With r2SCAN, we obtain for Nb3In (space group Cmcm) a 450 nm reflectance of 54 %, a 550 nm reflectance of 55 %, a 633 nm reflectance of 58 % and a 650 nm reflectance of 58 %.

With r2SCAN, we obtain for Ni4Rh4Zn (space group I4/mmm) a mean atomic volume of 12.5 Å³ per atom.

With r2SCAN, we obtain for V5Fe2 (space group C2/m, no. 12) a maximum sphere-projected spin moment of 1.98 μB.

With r2SCAN, we obtain for Zr2Ge (space group I4/mmm, no. 139) an imaginary part of the dielectric constant due to interband transitions at 0.5 eV of 57, an imaginary part of the dielectric constant due to interband transitions at 0.75 eV of 42, an imaginary part of the dielectric constant due to interband transitions at 1 eV of 28, an imaginary part of the dielectric constant due to interband transitions at 1.25 eV of 24, an imaginary part of the dielectric constant due to interband transitions at 1.5 eV of 26 and an imaginary part of the dielectric constant due to interband transitions at 2 eV of 21.

Calculations on VRuIr2 (space group P4/mmm) with r2SCAN yield a Ru–Ir nearest-neighbor distance of 2.68 angstrom and a V–Ir nearest-neighbor distance of 2.68 angstrom.

Calculations on GdScO2 (space group R-3m, no. 166) with r2SCAN yield a shear modulus G of 56.7 GPa, a Young's modulus E of 147 GPa, a Poisson's ratio (μ) of 0.30, a density of 5.59 g/cm³, a B of 116 GPa and a universal elastic anisotropy (AU) of 0.36.

With r2SCAN, we obtain for Ag3Au3Al2 (space group P-62m, no. 189) an imaginary part of the dielectric constant due to interband transitions at 0.5 eV of 73, an imaginary part of the dielectric constant due to interband transitions at 0.75 eV of 49, an imaginary part of the dielectric constant due to interband transitions at 1 eV of 39, an imaginary part of the dielectric constant due to interband transitions at 1.25 eV of 39, an imaginary part of the dielectric constant due to interband transitions at 1.5 eV of 27 and an imaginary part of the dielectric constant due to interband transitions at 2 eV of 21.

Calculations on Fe3Ga (space group Pm-3n, no. 223) with r2SCAN yield an average Fe Bader charge of 0.07 e and an average Ga Bader charge of -0.20 e.

With HSE06, we obtain for Fe2HfGe (space group Fm-3m) a max abs(m) in Fe atomic spheres of 1.14 μB.

Calculations on BaCu2Te2Se6 (space group P-1) with r2SCAN+rVV10 yield a distance to the convex hull of 97 meV/atom, a cohesive energy of 3.33 eV atom⁻¹, a density of 5.51 g/cm³ and a ΔHf (incl. SOC) of -0.446 eV atom⁻¹.

Calculations on PaNp2S3 (space group C2/m, no. 12) with r2SCAN yield a magnetization M of 0.59 μ_B/atom.

Calculations on Ti5Os4Be (space group P4/mmm, no. 123) with r2SCAN yield a density of states at the Fermi energy including spin-orbit interaction of 0.12 per eV per atom and a cohesive energy including spin-orbit coupling of 6.50 eV atom⁻¹.